Compound; Case; Theory; Remark; O 1s binding energy (referenced to the vacuum level of the adsorbate-free surface, calibrated to one measured line) [eV]; EB(O 1s) − EB(substrate O 1s) [eV]; Initial-state contribution to the O 1s core-level shift relative to the substrate peak [eV]; Core-hole screening contribution to the O 1s BE shift relative to the substrate signal [eV]
a-HfO2 (6.7 OH/nm²); "surface O atom (bonded to 3 Hf, and to Ti of the adsorbate; 2.7 Å below the adsorbate-free surface's top heavy atom) beside intact adsorbed Ti(OMe)4, adsorption density 0.84 nm⁻²"; r2SCAN ΔSCF on r2SCAN+rVV10 geometries; "its lab check passed, but had no case like this; one small patch, and a learned potential made the glass; a bond of the surface opens"; 535.23; 0.88; 0.80; 0.08